Simulation summary

- InGa3Se2S2 [P3m1], +3% uniaxial strain along [1-100]: PBE+D3(BJ) (remark: without LO-TO splitting) top zone-centre optical mode 313 cm⁻¹